Calculated properties

r2SCAN meta-GGA gives recoil-free γ-ray resonance absorption by osmium-189 in Ta₂OsB₂ (space group P4/mnc) a quadrupole coupling (Os) of -4.92 mm/s, a field gradient Vzz (Os) of -6.91 ×10²¹ V/m² and a field gradient's asymmetry (Os) of 0.00. r2SCAN meta-GGA predicts that recoil-free γ-ray resonance absorption by osmium-189 in ScOsH₅ (space group Cmcm) has a quadrupole coupling (Os) of 21.63 mm/s, a field gradient Vzz (Os) of 30.4 ×10²¹ V/m² and a field gradient's asymmetry (Os) of 0.05. r²SCAN+rVV10 predicts that recoil-free γ-ray resonance absorption by osmium-189 in HgOsBr₆ (space group C2/c) has a quadrupole coupling (Os) of 6.25 mm/s, a field gradient Vzz (Os) of 8.77 ×10²¹ V/m² and a field gradient's asymmetry (Os) of 0.56. r²SCAN+rVV10 gives recoil-free γ-ray resonance absorption by osmium-189 in NaAg₂OsCl₈ (space group P2/m) a quadrupole coupling (Os) of 9.94 mm/s, a field gradient Vzz (Os) of 14.0 ×10²¹ V/m² and a field gradient's asymmetry (Os) of 0.27. r2SCAN meta-GGA gives recoil-free γ-ray resonance absorption by osmium-189 in YThOsGa (space group Amm2) a quadrupole coupling (Os) of -24.79 mm/s, a field gradient Vzz (Os) of -34.8 ×10²¹ V/m² and a field gradient's asymmetry (Os) of 0.19. r²SCAN+rVV10 gives recoil-free γ-ray resonance absorption by osmium-189 in Rb₂OsBr₆ (space group I4/mmm) a quadrupole coupling (Os) of 24.86 mm/s, a field gradient Vzz (Os) of 34.9 ×10²¹ V/m² and a field gradient's asymmetry (Os) of 0.00. r²SCAN+rVV10 predicts that recoil-free γ-ray resonance absorption by osmium-189 in NaAg₂OsBr₈ (space group P2/m) has a quadrupole coupling (Os) of 11.49 mm/s, a field gradient Vzz (Os) of 16.1 ×10²¹ V/m² and a field gradient's asymmetry (Os) of 0.47. r2SCAN meta-GGA gives recoil-free γ-ray resonance absorption by osmium-189 in TbOsB₄ (space group Pbam) a quadrupole coupling (Os) of 5.06 mm/s, a field gradient Vzz (Os) of 7.10 ×10²¹ V/m² and a field gradient's asymmetry (Os) of 0.47. r2SCAN meta-GGA gives recoil-free γ-ray resonance absorption by osmium-189 in Li₄YOsO₆ (space group C2) a quadrupole coupling (Os) of -1.27 mm/s, a field gradient Vzz (Os) of -1.78 ×10²¹ V/m² and a field gradient's asymmetry (Os) of 0.69. r2SCAN meta-GGA predicts that recoil-free γ-ray resonance absorption by osmium-189 in Li₃OsCl₈ (space group C222) has a quadrupole coupling (Os) of -7.08 mm/s, a field gradient Vzz (Os) of -9.94 ×10²¹ V/m² and a field gradient's asymmetry (Os) of 0.13. r²SCAN+rVV10 gives recoil-free γ-ray resonance absorption by antimony-121 in Nd₂Sb (space group I4/mmm) a quadrupole coupling (Sb) of -0.17 mm/s, a field gradient Vzz (Sb) of 0.39 ×10²¹ V/m² and a field gradient's asymmetry (Sb) of 0.00. r²SCAN+rVV10 predicts that recoil-free γ-ray resonance absorption by osmium-189 in OsBrCl₃ (space group P2₁/c) has a quadrupole coupling (Os) of -4.41 mm/s, a field gradient Vzz (Os) of -6.19 ×10²¹ V/m² and a field gradient's asymmetry (Os) of 0.86. r2SCAN meta-GGA gives recoil-free γ-ray resonance absorption by osmium-189 in LaOsSi₃ (space group I4mm) a quadrupole coupling (Os) of -4.46 mm/s, a field gradient Vzz (Os) of -6.26 ×10²¹ V/m² and a field gradient's asymmetry (Os) of 0.00. r2SCAN meta-GGA gives recoil-free γ-ray resonance absorption by osmium-189 in Sm₃Os₂O₁₀ (space group P1̄) a quadrupole coupling (Os) of -12.36 mm/s, a field gradient Vzz (Os) of -17.4 ×10²¹ V/m² and a field gradient's asymmetry (Os) of 0.80. r2SCAN meta-GGA gives recoil-free γ-ray resonance absorption by osmium-189 in Na₃OsO₄(OH)₂ (space group P2₁/m) a quadrupole coupling (Os) of -9.27 mm/s, a field gradient Vzz (Os) of -13.0 ×10²¹ V/m² and a field gradient's asymmetry (Os) of 0.63. r2SCAN meta-GGA gives recoil-free γ-ray resonance absorption by osmium-189 in Bi₃OsO₇ (space group P2₁) a quadrupole coupling (Os) of -4.58 mm/s, a field gradient Vzz (Os) of -6.44 ×10²¹ V/m² and a field gradient's asymmetry (Os) of 0.25.